Crystal, Functional, Remark, Barrier height for electrons going from KNbO₃ to KSbO₃ [eV]
"KNbO₃/KSbO₃ heterostructure, strained to SrTiO₃ (001)", a dielectric-dependent hybrid + spin-orbit coupling, this method failed a lab check: barrier for electrons, -1.918